formula	symmetry	case	functional	remark	result
a Ga dangling bond (backed by three As) near the interface of Al2O3 on In0.5Ga0.5As(110)	-	1.2 Å into the In0.5Ga0.5As from interface 1, the upper (110) face of In0.5Ga0.5As against Al2O3, total charge 0, reaction: Ga-H + H2O → Ga-OH + H2	r2SCAN+rVV10 + transition-state theory with a kT/h prefactor	one path at one site in one model; the products have a lower arrangement; not checked against measurements	log10(k<sub>reverse</sub> [s⁻¹]) at 125 °C, incl. ZPE 2.1; log10(k<sub>reverse</sub> [s⁻¹]) at 400 °C, incl. ZPE 6.7
reaction Al(iPr-amd)(CH3)* → Al(CH3)* + iPr-amd* on Co(0001)	-	iPr-amd: N,N'-diisopropylacetamidinate	optB88-vdW//rev-vdW-DF2	this method puts whole depositions too far uphill	energy change of the surface reaction, each species adsorbed on its own 0.31 eV
InP	P6<sub>3</sub>mc, No. 186	wurtzite phase, under uniaxial tensile stress in the [10-10] direction	r2SCAN	-	true stress at 15% elongation 11.5 GPa; true stress at 17.5% elongation 12.2 GPa; true stress at 18.4% elongation 12.3 GPa; true stress at 20% elongation 12.1 GPa; true stress at 22.5% elongation 10.4 GPa
the gas-phase reaction MoH2Cp2 + Si(OCH3)(OSiH3)3 → MoH2(CH3O)Cp + Si(OSiH3)3(cyclo[CHCHCHCHCH])	-	second reactant: a molecular model of a methoxy group; surface modeled: silica	PW6B95-D3(BJ)//ωB97X-D3(BJ)	not checked against measurements; the saddle lies below the separated products	Δ‡H at 298 K (singlet PES, referenced to separated reactants) 194.7 kJ mol⁻¹
Ta<sub>2</sub>C	P-3m1, No. 164	Cr<sub>Ta</sub>	r2SCAN	-	QTAIM atomic charge q(Cr) 0.76 e; atomic magnetic moment of chromium 2.13 μB; relaxation volume ΔV<sub>rel</sub> -3.7 Å³; shortest chromium-carbon distance 2.12 angstrom
the gas-phase dissociative electron attachment e⁻ + TiCl3(dmp) → TiCl3⁻ + dmp	-	dmp: 3-dimethylaminopropyl	B2GP-PLYP-D3(BJ)//ωB97X-D3(BJ)	not checked against measurements	thermochemical onset at 0 K 1.01 eV
AlN	-	C<sub>N</sub>–C<sub>N</sub> pair, charge +3, spin 1/2, about Cs symmetry, nucleus: Al with 3 N at 1.85 Å and 1 C at 2.24 Å, 3.15 Å from the atom with the most spin, mean of 2 alike	PBEsol on HSE06 geometries	the isotropic part lacks core polarization	a<sub>iso</sub>(²⁷Al) 10.2 MHz; ²⁷Al anisotropic hyperfine constant b (A∥ = a + 2b) 2.81 MHz
Al<sub>7</sub>BN<sub>8</sub>	Cm, No. 8	Pt<sub>B</sub>, alloy with ordered site occupancies, growth conditions best suited to forming the defect, μ_Pt − μ_Pt(elemental) = -0.25 eV, μ_B − μ_B(elemental) = -1.72 eV	r2SCAN with HSE06 band edges	the host itself is unstable; the chemical potentials are unsure; not converged with the cell's size; not checked against measurements	formation energy (charge +2, Fermi level at VBM) 0.84 eV; formation energy (charge +1, Fermi level at VBM) 1.44 eV; formation energy (charge 0, Fermi level at VBM) 3.04 eV; formation energy (charge -1, Fermi level at VBM) 5.51 eV; formation energy (charge -2, Fermi level at VBM) 8.72 eV; formation energy (charge -3, Fermi level at VBM) 12.72 eV
O-deficient, N-doped tetragonal Hf<sub>0.5</sub>Zr<sub>0.5</sub>O<sub>2</sub> (P42/nmc) with 3.12% N on anion sites and 1.56% compensating vacancies on O sites	-	lattice-matched to the polar phase's (111) plane under +2% biaxial strain, own minimum-energy orientation, cation disorder from a single Hf<sub>16</sub>Zr<sub>16</sub>O<sub>61</sub>N<sub>2</sub> SQS	PBEsol	not checked against measurements; the tetragonal cell is distorted, and is tetragonal only on average	min(a<sub>pc</sub>, b<sub>pc</sub>, c<sub>pc</sub>) 5.095 angstrom; b<sub>pc</sub> (a<sub>pc</sub> ≤ b<sub>pc</sub> ≤ c<sub>pc</sub>) 5.111 angstrom; longest edge of the pseudocubic cell 5.186 angstrom
lone Y ad-atom on Pt(100)	-	-	r2SCAN+rVV10	-	distance to the closest Pt atom at the energetically most favorable site 2.70 angstrom; height h at the preferred adsorption site, above the top atom of the clean surface 1.92 angstrom; q<sub>Bader</sub> at the most stable adsorption site 1.71 e; adatom spin moment magnitude (Hirshfeld) at the preferred adsorption site 0.00 μB
intermediate in the aqueous cleavage of the Si-O bond of Si(OH)3-OH by F⁻	-	2 further explicit waters, etchant at 1 mol/L, associative path; at this point: adduct	ωB97M-V/SMD//B3LYP-D4	-	Si–O(leaving group) Wiberg bond index 0.56; IAO net charge q(Si) of the central atom 1.91 e; charge of the departing O atom in the intrinsic atomic orbital basis -0.91 e; WBI(Si–F, new bond) 0.46
clean Si(111)-(2×2) adatom–rest-atom surface	-	etch step CHF3(g) → CF2 (on 2 Si) + F (on 1 Si) + H (on 1 Si), with the surface's Si-Si parted (CHF3 breaking its C-F bond), 1.54 nm² slab cell	RPBE//r2SCAN+rVV10	not checked against measurements	adsorption energy of the reactant in the initial state, negative when bound 0.07 eV; energy change from the separated reactants to the product -2.17 eV
amorphous In-Zn oxide (In:Zn = 1:5)	-	O atom (bonded to 4 Zn; 2.76 Å from the defect) at interstitial H (charge -1; as a hydroxyl; nearest metals Zn at 2.4 Å, Zn at 2.4 Å, In at 2.6 Å, Zn at 2.7 Å and In at 2.9 Å)	r2SCAN	such values missed their lab check; a learned potential made the glass; it may ionize in a larger cell; metals trap two of the electrons, and in HSE06 such forms are almost never as stable as charge +1	¹⁷O quadrupole coupling C_Q (eQV_zz/h) 2.76 MHz; asymmetry parameter η of the electric field gradient tensor 0.20
WC	P-6m2, No. 187	WC-type phase, under pure shear stress on (11-20) along [0001]	RPBE	-	Cauchy shear stress τ under 1.4% shear deformation 4.08 GPa; Cauchy shear stress τ under 3.5% shear deformation 10.1 GPa; Cauchy shear stress τ under 7% shear deformation 19.5 GPa; Cauchy shear stress τ under 10.5% shear deformation 27.7 GPa; Cauchy shear stress τ under 14% shear deformation 33.8 GPa; Cauchy shear stress τ under 17.5% shear deformation 37.1 GPa
amorphous In-Zn oxide (In:Zn = 1:3)	-	O atom (neighbours Zn at 1.95 Å (which has 4 O), Zn at 1.97 Å (4 O), Zn at 2.08 Å (5 O), Zn at 2.12 Å (5 O)), defect-free, quenched sample 7, rearranged to a lower form, 1 eV broadening, energy scale calibrated to ZnO's measured peak	r2SCAN with a full core hole	not checked against measurements; a learned potential made the glass	σ<sub>peak</sub> (O K-edge absorption, 1st of 2 peaks) 0.97 Mb; maximum cross-section σ<sub>max</sub> of O K-edge absorption peak 2 of 2 0.66 Mb
amorphous gallium zinc oxide with an atomic Ga:Zn ratio of 1:5	-	Ga atom (with a share of the trapped electrons; neighbours O at 1.87, 1.90 and 1.94 Å; nearest metal Ga at 2.51 Å; 1.76 Å from the defect) at an O vacancy (charge 0; the missing O was bonded to 2 Ga and 1 Zn; nearest metals Ga at 1.6 Å, Ga at 1.8 Å, Zn at 2.5 Å, Zn at 3.0 Å and Zn at 3.4 Å)	HSE06 ΔSCF on r2SCAN geometries	not checked against measurements; a learned potential made the glass	Ga 2p BE shift vs. mean Ga BE of the defect-free film -0.29 eV
amorphous In-Ga-Zn oxide (In:Ga:Zn = 1:4:1)	-	Ga atom (bonded to 4 O; to 5 O without the defect; 2.26 Å from the defect) at an O vacancy (charge +2; the missing O was bonded to 3 Ga; nearest metals Ga at 2.3 Å, Ga at 2.3 Å, Ga at 2.9 Å, Zn at 3.0 Å and Ga at 3.0 Å)	HSE06 on r2SCAN geometries	such values missed their lab check; a learned potential made the glass; includes a lasting rearrangement of the glass; the sign means little, as η is near 1	quadrupole interaction constant C_Q of the ⁷¹Ga nucleus -14.7 MHz
the reaction Rh(C2H4)2(Cp)* → Rh(C2H4)2* + (Cp)* on Rh(111) precovered with 1.9 (Cp) per nm²	-	1.57 nm² cell	optB88-vdW//rev-vdW-DF2	the same calculation in rev-vdW-DF2 missed its lab check on clean surfaces' barriers; any barrier to entering the layer is left out; only an estimate, as no saddle converged	E<sub>TS</sub> − E(gas-phase reactant) -0.27 eV
short-circuited TiN(111)/wz-Al<sub>0.67</sub>Sc<sub>0.33</sub>N(0001)/TiN(111) heterostructure with each electrode terminated by its Ti plane	-	8 cation planes thick, ordered alloy with zigzag chains of the rarer cation, rock-salt TiN strained to fit the film, single domain, with 1/3 F added for each outermost cation at its top interface, polarized toward the top interface, planes counted from the interface that the polarization points away from	r2SCAN+rVV10	not checked against measurements; the electrode is strained by up to 5.6%	out-of-plane component of the cation–anion relative polar displacement for cation layer 7 0.51 angstrom; out-of-plane component of the cation–anion relative polar displacement for cation layer 8 0.54 angstrom
reaction SiH<sub>4</sub>* → SiH<sub>3</sub>* + H* on Ni-terminated δ-Ni<sub>2</sub>Si(100) (axes b < a < c) precovered with 2.9 CH<sub>2</sub>CHCH<sub>2</sub> per nm²	-	slab cell with a surface area of 1.05 nm²	harmonic transition-state theory on rev-vdW-DF2	this method missed its lab check on clean surfaces' barriers; the layer rearranges into a higher form than its reference, and a lower one may exist; no saddle was found on the path	log10 of the reverse rate constant in s⁻¹ at 300 °C, per site at unit coverages 11.7; log10 of the reactive sticking coefficient at 300 °C, neglecting site blocking by the layer 0.0
ligand substitution reaction [Fe(H<sub>2</sub>O)<sub>6</sub>]³⁺ + C<sub>7</sub>H<sub>6</sub>N<sub>2</sub> → [Fe(C<sub>7</sub>H<sub>6</sub>N<sub>2</sub>)(H<sub>2</sub>O)<sub>5</sub>]³⁺ + H<sub>2</sub>O in water	-	ligand, in any protonation state: benzimidazole	ωB97M-V/SMD//B3LYP-D4 with no outer waters	this method missed its lab check; the method's mean absolute error on like measurements is 9.3 log units	lg K for complex formation at 25 °C 4.7; standard molar Gibbs energy of reaction at 25 °C -26.9 kJ mol⁻¹
Ge4Se3S	P-1	interstitial P, an ordered alloy	DD-RSH-CAM	a lower state may be missing; a further charge may be stable; this method missed its lab check	minimum stable charge state -1 e
octafluorocyclobutane adsorbed on fluorinated wurtzite ZnO(10-10), with 11.9 F per nm²	-	coverage 0.75 per nm², intact	ωB97M-V//r2SCAN+rVV10	not checked against measurements; the surface is metastable, as it has a lower form	binding energy to the surface (negative if bound) -0.52 eV
4H-SiC	P6<sub>3</sub>mc, No. 186	H<sub>i</sub>–As<sub>Si</sub> pair, Si_h site, net magnetic moment 0 μB at q = +2 and 1 μB at q = +1, not the lowest-energy form but a metastable one at q = +1	DD-r2SCAN	one charge is never the lowest (negative U); the pair isn't bound at some charges; such values missed their lab check	relaxation energy in charge state +2, from the equilibrium geometry of charge state +1 2.69 eV